crystal, symmetry, case, theory, result
LiBa2Pd, R3m, -, r2SCAN+rVV10, volume 37.0 Å³ per atom
ordered AgGaTe0.5S1.5, C2, "temperature: 600, bands: hse06, carriers: holes, doping: 19", r2SCAN's bands fitted to HSE06's (without spin-orbit coupling), "band gap of the bands used, in HSE06 1.92 eV"